Relaxed structures from a DFT study of Au on B's site at the B core of the 30° Shockley partial in BAs (F-43m)

They can include metastable forms and reference structures, such as a clean host or a free molecule. Learned potentials proposed many of the starting structures, and made any amorphous part.

The defect in the dipole's cell (As288AuB287, charge +1, net moment 1 μB), relaxed in r2SCAN:
576
Lattice="18.0959 -16.6167 0.8433 17.1672 16.6167 -0.6945 0 0 13.5337" pbc="T T T"
As 10.552 7.961 -0.284
B 12.531 8.634 -0.179
B 24.256 8.638 -0.206
B 14.576 3.105 -0.064
B 20.44 3.109 -0.05
As 14.527 5.176 -0.121
As 20.396 5.177 -0.094
B 16.483 5.864 -0.095
B 22.335 5.876 -0.136
As 16.467 7.936 -0.106
As 22.317 7.937 -0.144
B 18.423 8.624 -0.099
As 12.561 10.725 -0.149
As 18.432 10.695 -0.072
B 14.543 11.404 -0.079
B 20.382 11.383 -0.091
As 18.505 2.413 -0.025
As 14.653 13.479 0.038
As 20.411 13.454 -0.033
B 16.6 14.175 0.041
As 10.904 -0.385 0.15
B 12.797 0.334 0.072
B 22.63 -2.405 0.212
B 10.938 -2.47 0.256
B 9.05 -5.301 0.406
B 26.683 -5.118 0.446
As 9.053 -3.281 0.4
As 26.707 -3.009 0.374
As 7.09 -5.936 0.503
B 5.182 -2.473 0.613
As 5.231 -0.371 0.747
B 28.744 -2.344 0.814
B 3.349 0.354 0.836
As 34.797 -0.347 0.994
As 3.55 2.438 1.012
B 32.886 0.373 1.053
B 5.554 3.114 1.083
As 28.874 -0.268 1.203
As 5.595 5.193 1.153
B 29.115 3.214 1.332
As 29.137 5.256 1.346
B 7.58 5.858 1.311
B 9.566 8.666 1.373
As 9.647 2.366 1.494
As 27.185 2.535 1.499
As 11.563 5.172 1.484
As 23.318 5.195 1.544
B 13.529 5.863 1.549
B 25.247 5.918 1.454
As 13.52 7.944 1.531
As 25.236 7.964 1.458
As 21.429 2.422 1.642
B 11.606 3.093 1.556
B 23.355 3.128 1.584
As 17.47 5.173 1.606
B 19.416 5.864 1.598
As 19.398 7.931 1.588
B 15.486 8.627 1.582
B 21.344 8.62 1.56
As 15.506 10.701 1.614
As 21.345 10.682 1.581
B 17.469 11.393 1.633
As 8.096 -0.563 1.749
As 25.401 -0.289 1.744
B 21.524 0.35 1.72
As 15.573 2.41 1.654
B 17.517 3.103 1.653
As 17.531 13.467 1.712
B 19.479 14.164 1.694
As 13.744 -0.361 1.798
As 19.593 -0.348 1.753
B 9.905 0.314 1.807
B 15.674 0.341 1.763
As 15.807 -14.156 1.878
B 17.762 -13.465 1.859
As 17.803 -11.394 1.915
B 19.764 -10.708 1.926
As 19.778 -8.634 1.947
B 15.864 -7.94 1.949
As 15.846 -5.874 1.933
B 17.791 -5.182 1.917
As 11.91 -3.142 1.95
As 17.742 -3.113 1.866
As 23.664 -3.09 1.939
B 13.833 -2.432 1.882
B 19.683 -2.419 1.86
B 13.916 -10.688 1.972
As 13.918 -8.628 1.984
B 21.742 -7.947 1.983
As 21.733 -5.869 1.96
B 11.942 -5.209 1.993
B 23.696 -5.169 2.015
B 25.625 -2.352 1.98
As 25.693 -8.657 2.125
B 10.02 -7.977 2.087
As 10.013 -5.928 2.091
B 8.071 -2.569 2.083
As 27.679 -5.848 2.184
B 6.12 -5.254 2.219
B 27.169 0.578 2.188
As 6.133 -3.202 2.256
B 29.667 -5.187 2.368
B 6.349 0.318 2.415
As 29.73 -3.104 2.484
B 31.735 -2.429 2.549
As 2.396 -0.359 2.514
B 0.48 0.356 2.569
As 31.917 -0.342 2.722
B 30.039 0.363 2.818
As 6.556 2.386 2.768
As 30.085 2.467 2.957
As 8.577 5.138 3.049
B 8.577 3.029 3.089
B 26.205 3.29 3.15
As 26.204 5.295 3.141
B 10.553 5.852 3.14
B 28.164 5.932 3.054
As 10.552 7.95 3.101
B 22.34 5.874 3.247
As 22.32 7.936 3.239
B 12.529 8.631 3.205
B 24.264 8.628 3.179
As 12.548 10.716 3.227
As 12.617 2.401 3.298
As 24.323 2.459 3.278
B 14.572 3.098 3.32
B 20.446 3.108 3.331
As 14.526 5.169 3.26
As 20.401 5.176 3.289
B 16.482 5.86 3.287
As 16.469 7.932 3.276
B 18.424 8.622 3.284
As 18.436 10.694 3.311
B 14.525 11.399 3.305
B 20.389 11.385 3.292
As 22.471 -0.335 3.447
B 18.607 0.344 3.437
B 24.357 0.369 3.382
As 18.511 2.414 3.356
As 14.58 13.476 3.391
As 20.431 13.457 3.351
B 16.554 14.171 3.412
As 18.71 -14.171 3.538
B 16.75 -2.422 3.543
As 16.674 -0.351 3.459
B 12.739 0.332 3.476
B 14.854 -13.454 3.594
B 20.684 -13.474 3.556
As 14.882 -11.388 3.643
As 20.734 -11.401 3.619
B 16.832 -10.702 3.617
As 16.84 -8.632 3.635
B 18.794 -7.944 3.634
As 18.777 -5.873 3.617
B 14.863 -5.188 3.624
B 20.731 -5.184 3.631
As 14.818 -3.12 3.575
As 20.684 -3.112 3.571
B 10.924 -2.458 3.644
B 22.634 -2.405 3.585
As 10.808 -0.393 3.554
B 22.71 -10.722 3.675
As 22.73 -8.638 3.691
B 12.941 -7.947 3.688
As 12.927 -5.886 3.674
As 24.707 -5.854 3.741
As 11 -8.643 3.756
B 24.704 -7.951 3.782
B 9.026 -5.237 3.796
B 26.685 -5.136 3.827
As 9.014 -3.171 3.793
As 26.699 -3.03 3.767
As 7.089 -5.932 3.888
B 5.215 -2.477 3.997
B 27.224 0.569 4.012
B 28.731 -2.384 4.139
As 5.347 -0.391 4.106
B 3.42 0.344 4.192
As 34.758 -0.352 4.397
As 28.981 -0.315 4.446
As 3.562 2.43 4.388
B 32.835 0.356 4.456
B 5.56 3.105 4.455
As 5.598 5.186 4.531
As 27.21 2.517 4.729
B 29.131 3.197 4.669
As 29.143 5.242 4.712
B 7.581 5.851 4.692
B 9.562 8.656 4.757
As 9.62 2.354 4.884
B 11.593 3.079 4.942
As 11.557 5.16 4.869
As 23.316 5.196 4.935
B 13.528 5.848 4.929
B 25.246 5.915 4.864
As 13.522 7.92 4.904
As 25.237 7.963 4.86
B 21.342 8.618 4.943
As 25.514 -0.278 5.005
As 15.576 2.412 5.035
As 21.424 2.422 5.032
B 17.518 3.104 5.035
B 23.349 3.13 4.972
As 17.47 5.173 4.988
B 19.416 5.863 4.98
As 19.396 7.929 4.971
B 15.485 8.619 4.961
As 15.504 10.694 4.988
As 21.342 10.678 4.966
B 17.467 11.389 5.011
B 15.684 0.341 5.133
B 21.504 0.351 5.125
As 17.516 13.463 5.076
B 19.474 14.162 5.065
B 17.749 -13.47 5.246
As 17.734 -3.114 5.245
B 19.67 -2.421 5.234
As 13.761 -0.36 5.163
As 19.579 -0.349 5.152
B 9.796 0.3 5.245
As 15.789 -14.169 5.265
As 17.795 -11.399 5.299
B 19.758 -10.71 5.311
As 19.774 -8.635 5.33
B 15.862 -7.942 5.332
As 15.843 -5.876 5.316
As 21.73 -5.869 5.341
B 17.786 -5.184 5.299
As 11.914 -3.143 5.326
As 23.66 -3.083 5.314
B 13.836 -2.431 5.261
B 25.629 -2.345 5.348
B 13.915 -10.692 5.35
As 13.918 -8.632 5.367
B 21.739 -7.948 5.366
B 11.944 -5.21 5.372
B 23.695 -5.167 5.393
As 25.69 -8.665 5.508
B 10.02 -7.978 5.46
As 10.015 -5.931 5.455
As 27.668 -5.861 5.568
B 6.115 -5.26 5.607
B 8.046 -2.563 5.551
B 29.655 -5.201 5.749
As 6.121 -3.211 5.657
As 29.694 -3.114 5.823
B 31.693 -2.434 5.931
As 8.036 -0.559 5.914
As 2.419 -0.361 5.873
B 6.235 0.334 5.856
B 0.5 0.351 5.93
As 31.806 -0.342 6.132
B 29.852 0.377 6.237
As 6.529 2.396 6.162
As 30.029 2.462 6.34
As 8.57 5.135 6.434
B 28.17 5.911 6.43
B 8.566 3.031 6.477
B 26.264 3.113 6.52
As 26.239 5.199 6.517
B 10.549 5.844 6.524
As 10.55 7.936 6.481
As 14.527 5.174 6.646
B 22.334 5.875 6.631
As 22.317 7.936 6.623
B 12.534 8.595 6.573
B 24.256 8.638 6.561
As 12.561 10.659 6.575
B 24.5 0.382 6.733
As 12.627 2.403 6.679
As 18.504 2.413 6.741
As 24.34 2.441 6.652
B 14.576 3.103 6.704
B 20.439 3.11 6.716
As 20.395 5.177 6.673
B 16.483 5.863 6.671
As 16.467 7.934 6.66
B 18.421 8.622 6.668
As 18.43 10.693 6.694
B 14.526 11.383 6.68
B 20.381 11.382 6.676
As 14.587 13.46 6.749
As 20.409 13.453 6.734
As 16.657 -0.352 6.847
As 22.542 -0.337 6.805
B 12.797 0.334 6.84
B 18.586 0.342 6.824
B 16.562 14.167 6.784
As 18.714 -14.175 6.915
B 20.688 -13.48 6.933
As 20.662 -3.111 6.938
B 16.748 -2.423 6.928
B 22.597 -2.411 6.941
As 10.904 -0.385 6.917
B 14.824 -13.472 6.979
As 14.869 -11.399 7.025
As 20.734 -11.407 6.998
B 16.823 -10.709 7
As 16.835 -8.638 7.018
B 18.789 -7.949 7.017
As 18.772 -5.877 6.997
B 14.86 -5.189 7.009
B 20.723 -5.186 7.009
As 14.815 -3.12 6.96
B 10.938 -2.47 7.024
B 22.709 -10.73 7.056
As 10.995 -8.649 7.137
As 22.725 -8.646 7.072
B 12.938 -7.952 7.07
As 12.921 -5.889 7.058
As 24.693 -5.862 7.121
As 26.656 -3.028 7.143
B 24.698 -7.959 7.164
B 9.05 -5.301 7.173
B 26.667 -5.142 7.204
As 9.054 -3.281 7.168
As 7.09 -5.936 7.271
B 5.181 -2.474 7.38
B 28.692 -2.392 7.513
As 5.23 -0.372 7.514
B 3.347 0.352 7.602
As 34.775 -0.357 7.754
B 32.853 0.348 7.81
As 3.547 2.434 7.779
B 5.551 3.109 7.849
As 5.59 5.186 7.919
As 28.857 -0.317 7.972
B 29.108 3.183 8.078
As 29.135 5.236 8.103
B 7.576 5.848 8.077
B 9.556 8.646 8.136
B 25.248 5.914 8.215
As 25.237 7.962 8.223
As 9.647 2.365 8.262
As 27.176 2.51 8.264
B 11.606 3.091 8.325
B 23.353 3.13 8.347
As 11.562 5.17 8.254
As 23.317 5.195 8.309
B 13.529 5.861 8.319
As 13.519 7.938 8.298
B 15.485 8.626 8.347
B 21.343 8.62 8.327
As 21.344 10.682 8.347
As 15.573 2.412 8.422
As 21.428 2.422 8.407
B 17.517 3.103 8.421
As 17.469 5.173 8.374
B 19.415 5.864 8.365
As 19.397 7.931 8.355
As 15.502 10.701 8.375
B 17.464 11.391 8.396
As 8.095 -0.564 8.517
As 19.59 -0.349 8.518
As 25.378 -0.297 8.509
B 15.674 0.341 8.531
B 21.522 0.35 8.484
As 17.509 13.465 8.463
B 19.465 14.163 8.452
As 15.792 -14.175 8.637
B 17.75 -13.475 8.622
As 17.739 -3.114 8.631
B 19.68 -2.42 8.62
As 13.744 -0.36 8.566
B 9.904 0.314 8.575
As 17.794 -11.403 8.679
B 13.911 -10.698 8.736
B 19.756 -10.717 8.692
As 13.916 -8.635 8.749
As 19.768 -8.643 8.712
B 21.73 -7.96 8.748
B 15.861 -7.944 8.714
As 15.844 -5.877 8.699
As 21.711 -5.884 8.721
B 17.789 -5.185 8.682
As 11.911 -3.142 8.717
As 23.567 -3.107 8.658
B 13.834 -2.432 8.65
B 25.477 -2.377 8.677
B 11.943 -5.21 8.76
B 23.664 -5.187 8.769
B 8.071 -2.569 8.85
As 25.683 -8.673 8.891
B 10.02 -7.979 8.851
As 10.014 -5.93 8.857
As 27.657 -5.879 8.937
B 6.119 -5.254 8.985
As 29.783 -3.268 9.026
As 6.132 -3.202 9.023
B 27.164 0.549 8.969
B 29.674 -5.285 9.087
B 6.349 0.318 9.182
B 31.721 -2.456 9.305
As 2.389 -0.36 9.277
B 0.471 0.35 9.329
As 31.902 -0.365 9.495
As 6.556 2.386 9.535
B 30.031 0.352 9.59
As 30.085 2.478 9.716
As 8.577 5.139 9.816
B 28.165 5.926 9.813
B 8.577 3.03 9.857
B 26.199 3.289 9.907
As 26.204 5.296 9.904
B 10.553 5.856 9.909
As 10.551 7.956 9.869
B 24.264 8.627 9.943
As 24.316 2.462 10.043
As 14.524 5.174 10.032
B 22.341 5.874 10.013
As 16.466 7.935 10.044
As 22.32 7.936 10.006
B 12.529 8.636 9.976
As 12.555 10.723 9.993
B 24.348 0.373 10.149
As 12.618 2.402 10.066
As 18.511 2.413 10.124
B 14.571 3.101 10.09
B 20.447 3.107 10.099
As 20.401 5.176 10.056
B 16.481 5.863 10.056
B 18.422 8.624 10.051
As 18.433 10.696 10.076
B 14.531 11.399 10.072
B 20.386 11.385 10.057
As 20.424 13.458 10.112
As 16.676 -0.351 10.227
As 22.463 -0.335 10.213
B 12.739 0.333 10.245
B 18.608 0.343 10.205
As 14.585 13.475 10.159
B 16.555 14.171 10.174
As 18.703 -14.176 10.301
B 20.678 -13.48 10.321
As 14.821 -3.121 10.343
As 20.671 -3.114 10.339
B 16.755 -2.422 10.312
B 22.614 -2.406 10.347
As 10.808 -0.392 10.322
B 14.855 -13.458 10.357
As 14.88 -11.389 10.408
As 20.727 -11.41 10.384
B 16.83 -10.704 10.383
B 22.7 -10.734 10.442
As 16.838 -8.634 10.402
B 18.791 -7.947 10.401
As 12.928 -5.888 10.44
As 18.774 -5.876 10.384
B 14.865 -5.189 10.392
B 20.727 -5.187 10.399
As 26.371 -3.12 10.381
B 10.925 -2.458 10.411
As 22.713 -8.657 10.457
As 11.001 -8.646 10.519
B 24.679 -7.982 10.547
B 12.942 -7.949 10.453
As 24.659 -5.901 10.498
B 9.026 -5.238 10.562
B 26.611 -5.182 10.558
As 9.014 -3.171 10.559
As 7.089 -5.933 10.654
B 5.21 -2.477 10.76
B 27.211 0.596 10.8
Au 28.582 -2.4 10.941
As 5.345 -0.39 10.871
B 3.419 0.344 10.956
As 34.762 -0.352 11.163
B 32.843 0.356 11.222
As 3.562 2.43 11.153
B 5.56 3.107 11.222
As 29.022 -0.06 11.339
As 5.598 5.189 11.298
B 29.133 3.211 11.442
As 27.196 2.559 11.51
As 29.144 5.256 11.479
B 7.583 5.858 11.46
B 9.565 8.684 11.52
As 11.557 5.167 11.638
B 25.247 5.917 11.629
As 25.237 7.964 11.626
As 9.621 2.357 11.651
B 11.593 3.084 11.71
B 23.35 3.131 11.741
As 23.316 5.197 11.702
B 13.526 5.861 11.702
B 19.416 5.863 11.747
As 13.519 7.941 11.682
As 19.396 7.93 11.738
B 15.486 8.626 11.731
B 21.342 8.619 11.71
As 21.34 10.68 11.732
As 25.504 -0.272 11.77
As 15.576 2.412 11.802
As 21.426 2.422 11.801
B 17.519 3.104 11.803
As 17.47 5.174 11.755
As 15.507 10.701 11.76
B 17.469 11.393 11.779
As 17.52 13.467 11.846
B 19.475 14.164 11.83
As 13.762 -0.36 11.93
As 19.581 -0.349 11.922
B 15.685 0.341 11.901
B 21.506 0.349 11.896
As 15.791 -14.163 12.03
B 17.751 -13.469 12.012
As 17.74 -3.114 12.018
B 13.838 -2.432 12.028
B 19.681 -2.42 12.013
B 9.796 0.302 12.012
As 17.796 -11.397 12.066
B 13.92 -10.688 12.117
B 19.758 -10.71 12.078
As 13.92 -8.628 12.133
As 19.773 -8.635 12.098
B 15.865 -7.94 12.099
B 21.737 -7.95 12.135
As 15.845 -5.874 12.084
As 21.726 -5.87 12.111
B 11.945 -5.21 12.138
B 17.79 -5.183 12.069
As 11.915 -3.143 12.093
As 23.635 -3.083 12.092
B 25.6 -2.343 12.096
B 10.021 -7.98 12.225
As 10.015 -5.932 12.22
B 23.692 -5.17 12.163
As 25.691 -8.656 12.274
As 27.665 -5.815 12.325
B 8.044 -2.562 12.316
B 6.114 -5.26 12.373
As 6.118 -3.21 12.422
B 29.675 -5.159 12.513
As 2.424 -0.359 12.638
B 6.235 0.336 12.622
As 8.035 -0.558 12.679
B 0.509 0.355 12.696
As 29.907 -3.08 12.809
B 31.813 -2.406 12.762
As 31.846 -0.308 12.922
As 6.53 2.399 12.93
B 29.912 0.48 13.06
As 30.055 2.539 13.136
B 8.568 3.036 13.244
As 8.573 5.144 13.202
B 28.171 5.918 13.201
B 26.259 3.133 13.298
As 26.236 5.213 13.289
B 10.551 5.859 13.29
As 12.627 2.404 13.445
As 24.342 2.443 13.423
B 24.504 0.38 13.502
As 16.658 -0.352 13.615
As 22.548 -0.336 13.579
B 18.587 0.342 13.593
As 18.718 -14.171 13.682
B 20.691 -13.476 13.7
As 14.816 -3.12 13.728
As 20.683 -3.108 13.726
B 16.75 -2.423 13.697
B 14.847 -13.443 13.752
As 14.882 -11.378 13.795
As 20.738 -11.402 13.765
B 16.833 -10.698 13.769
B 22.713 -10.724 13.824
As 16.841 -8.629 13.787
As 22.731 -8.638 13.841
B 12.939 -7.95 13.837
B 18.794 -7.942 13.786
As 12.922 -5.887 13.825
As 18.779 -5.871 13.768
B 14.861 -5.188 13.776
B 20.733 -5.181 13.785
As 10.995 -8.643 13.905
B 24.705 -7.947 13.932
As 24.707 -5.847 13.891
